| Formula | Case | Method | Remark | out-of-plane polarization change ΔP$_{⊥}$ under a field of 1 MV/cm applied in the softer sense [μC/cm²] | Volumetric energy storage density (ESD) at 1 MV/cm across the film thickness in the softer bias polarity [J/cm³] |
|---|---|---|---|---|---|
| perovskite KNbO3 | (111) film at 0% biaxial strain, space group Cm, pseudocubic axes a ≤ b ≤ c, single domain at 0 K and fixed strain | GGA-PBEsol | the same calculation in r2SCAN+rVV10 missed its lab check; functionals give different space groups; the cell is polar, so this may be a frozen ferroelectric's response; r2SCAN+rVV10 missed a lab check of how strain shifts anatase's soft mode | 4.99 | 2.59 |